First-principles data

CsHgN3O6 in R3, ε_biax = -4.5% in the (0001) plane by HSE06+BSE → E_b (lowest direct exciton) 1.982 eV, first bright exciton energy E_X 2.891 eV